Simulation summary

the reaction CO2* → CO* + O* on Ru(10-15) precovered with 8.9 O per nm², 1.35 nm² cell / harmonic transition-state theory on optB88-vdW//rev-vdW-DF2 (remark: the same calculation in rev-vdW-DF2 missed its lab check on clean surfaces' barriers; the barrier may be too high, as the path starts above the reactants' lowest state; the layer rearranges into a higher form than its reference, and a lower one may exist; the search may have missed a lower arrangement of the layer) / log10(k1/s⁻¹), forward step, T = 200 °C 1.1 / log10(k1/s⁻¹), forward step, T = 300 °C 3.0 / log10(k1/s⁻¹), forward step, T = 400 °C 4.2 / log10 of the reactive sticking coefficient at 300 °C, neglecting site blocking by the layer -8.2